When the (01-12) surface of Ti3NbAl2 (P-3m1) is calculated with r2SCAN+rVV10, the γ_surf is 2.44 J/m2.
When CuGaS₄Sn (I-4) is calculated with r2SCANh (remark: without LO-TO splitting), the top zone-centre optical mode is 361 cm⁻¹.